DFT results

Within DFT (r2SCAN), LaTiSbO₆ in Pna2₁ is found to have an average QTAIM atomic volume of La of 17.8 Å3, an average QTAIM atomic volume of Ti of 7.0 Å3, an average QTAIM atomic volume of Sb of 8.9 Å3 and an average QTAIM atomic volume of O of 13.3 Å3. Sr3Zn2Ga4 in C2/m was studied in DFT (r2SCAN), where its average QTAIM atomic volume of Sr equals 20.8 Å3, its average QTAIM atomic volume of Zn equals 25.2 Å3 and its average QTAIM atomic volume of Ga equals 29.3 Å3. PtTi₂Se₆ in C2/m was studied in r2SCAN+rVV10, where its average QTAIM atomic volume of Pt equals 17.2 Å3, its average QTAIM atomic volume of Ti equals 9.5 Å3 and its average QTAIM atomic volume of Se equals 27.9 Å3. Within r2SCAN+rVV10, BaCaSb4 in Pm is found to have an average QTAIM atomic volume of Ba of 28.2 Å3, an average QTAIM atomic volume of Ca of 15.2 Å3 and an average QTAIM atomic volume of Sb of 37.4 Å3. La₂Pt₄In₃ in Cmce was studied in DFT (r2SCAN), where its average QTAIM atomic volume of La equals 21.3 Å3, its average QTAIM atomic volume of Pt equals 24.2 Å3 and its average QTAIM atomic volume of In equals 18.2 Å3. Within DFT (r2SCAN), Zr₄Ru₅Al in P4/mmm is found to have an average QTAIM atomic volume of Zr of 12.8 Å3, an average QTAIM atomic volume of Ru of 21.4 Å3 and an average QTAIM atomic volume of Al of 7.3 Å3. RuRh5Pt6 in Immm was studied in DFT (r2SCAN), where its average QTAIM atomic volume of Ru equals 13.1 Å3, its average QTAIM atomic volume of Rh equals 13.5 Å3 and its average QTAIM atomic volume of Pt equals 15.6 Å3. EuZrI₆ in C2/c was studied in r2SCAN+rVV10, where its average QTAIM atomic volume of Eu equals 21.2 Å3, its average QTAIM atomic volume of Zr equals 14.5 Å3 and its average QTAIM atomic volume of I equals 49.6 Å3. Within r2SCAN+rVV10, BiCu₂AlSe₄ in I4̄2m is found to have an average QTAIM atomic volume of Bi of 28.7 Å3, an average QTAIM atomic volume of Cu of 15.6 Å3, an average QTAIM atomic volume of Al of 6.5 Å3 and an average QTAIM atomic volume of Se of 31.7 Å3. Within DFT (r2SCAN), Hf₃GeCN in P3̄m1 is found to have an average QTAIM atomic volume of Hf of 12.5 Å3, an average QTAIM atomic volume of Ge of 22.5 Å3, an average QTAIM atomic volume of C of 13.5 Å3 and an average QTAIM atomic volume of N of 12.3 Å3. Within DFT (r2SCAN), CeP₇ in P2₁/c is found to have an average QTAIM atomic volume of Ce of 21.2 Å3 and an average QTAIM atomic volume of P of 20.1 Å3. gallium chloride in C2/m was studied in r2SCAN+rVV10, where its average QTAIM atomic volume of Ga equals 10.9 Å3 and its average QTAIM atomic volume of Cl equals 32.7 Å3. Within DFT (r2SCAN), Ti₃Al₂Sn in Cmmm is found to have an average QTAIM atomic volume of Ti of 13.1 Å3, an average QTAIM atomic volume of Al of 17.9 Å3 and an average QTAIM atomic volume of Sn of 27.1 Å3. LaRhZn₄ in F4̄3m was studied in DFT (r2SCAN), where its average QTAIM atomic volume of La equals 19.7 Å3, its average QTAIM atomic volume of Rh equals 21.8 Å3 and its average QTAIM atomic volume of Zn equals 14.8 Å3. C₂₆H₂₉HgNO₃ in P1 was studied in r2SCAN+rVV10, where its average QTAIM atomic volume of N equals 10.3 Å3, its average QTAIM atomic volume of H equals 6.6 Å3, its average QTAIM atomic volume of Hg equals 26.7 Å3, its average QTAIM atomic volume of C equals 9.8 Å3 and its average QTAIM atomic volume of O equals 14.1 Å3. Within DFT (r2SCAN), GeSi₂O₆ in C2/c is found to have an average QTAIM atomic volume of Ge of 7.7 Å3, an average QTAIM atomic volume of Si of 2.7 Å3 and an average QTAIM atomic volume of O of 18.4 Å3.